First-principles data

formula, space group, functional, result
Rb3Cr2PuSe6, C2/m, r2SCAN+rVV10, effective mass m_n* for electrons 4° away from the a axis 0.82 m₀; electron effective mass in a direction tilted 4 degrees from the perpendicular to the ab plane 4.4 m₀; electron effective mass along b 4.6 m₀
SrYCuTe2Se, Cmcm, r2SCAN+rVV10, electron effective mass along [100] 0.32 m₀; electron effective mass along b 0.66 m₀; electron effective mass m_e* along the c direction 0.84 m₀
Sr2ZnMoO6, C2/m, r²SCAN, electron effective mass along b 1.6 m₀; electron effective mass at 3° from the c axis 1.8 m₀; m_e* at 3° from the (100) plane normal 3.7 m₀
NaBa3NpO6, R-3c, r²SCAN, ab-plane effective electron mass 30 m₀; electron effective mass m_e* along the c direction 12 m₀